DFT-HSE06 run on 4H-silicon carbide, complex of a chlorine atom occupying a carbon lattice site and a vanadium atom occupying a silicon lattice site, 4H, charge 0, S = 1, quasi-cubic C and Si sites, approx. Cs symmetry finished: net spin on all the C atoms = 0.05 electrons, net spin on all the Cl atoms = 0.03 electrons, net spin on all the Si atoms = 0.10 electrons, net spin on all the V atoms = 1.82 electrons
PBEsol on HSE06 geometries run on diamond (carbon), antimony substitutional, defect charge 0, electron spin 1/2, point symmetry close to C_3v (remark: the cell is far too small for this state) finished: net spin on all the C atoms = 0.95 electrons, net spin on all the Sb atoms = 0.04 electrons
r2SCAN on HSE06 geometries run on beta-silicon nitride, complex of a carbon atom occupying a silicon lattice site and a titanium atom occupying a silicon lattice site, charge state -3, total spin 1/2, approximate point group C1 finished: net spin on all the C atoms = 0.00 electrons, net spin on all the N atoms = 0.07 electrons, net spin on all the Si atoms = 0.04 electrons, net spin on all the Ti atoms = 0.89 electrons
DFT-HSE06 run on β-Ga2O3 [C2/m], C on O's site next to Cl on O's site, charge 0, spin 1/2, on the O site with 3 Ga at a mean 1.91 Å and the O site with 4 Ga at a mean 2.01 Å, about Cs symmetry (remark: this charge is never the stable one) finished: net spin on all the C atoms = 0.67 electrons, net spin on all the Cl atoms = 0.01 electrons, net spin on all the Ga atoms = 0.11 electrons, net spin on all the O atoms = 0.21 electrons